rock-salt LiCl, +3.6% biaxial strain in the (001) plane, other dimensions held by DFT (LDA) → calculated band-gap energy 5.78 eV [observed: unstrained LiCl (rock-salt, Fm-3m): band gap = 9.5 eV (approximate)]